With r2SCAN with semicore states, we obtain for an O atom (bonded to 2 Ga and 2 Zn at 1.89 to 2.08 Å) in amorphous InGaZnO4 quenched at 270 K/ps (undefected host, quenched structure no. 8) (remark: such values missed their lab check; a learned potential made the glass) a NQCC C_Q for ¹⁷O of -2.43 MHz.